DFT results

We ran GW (G0W0 from r2SCAN) on BiF7OTe [No. 9] (start: r²SCAN) and found that its calculated VBM–CBM gap is 7.4 eV.

We ran DFT-r2SCAN on RaO2 [I4/mmm] and found that its incompressibility is 72 GPa.

When gamma-O7Si2Y2 [No. 14] is calculated with DFT-r2SCAN, the crystal density is 4.05 g/cm³, the decomposition energy (negative if stable) is -22 meV per atom and the E_coh per atom is 6.91 eV per atom. Experiment gives it a density of 4.04 g/cm³ (γ, theoretical (X-ray) density).

When the (100) surface of Rh5Bi8 [P-1] is calculated with DFT-r2SCAN, the E_vac − EF is 4.0 eV.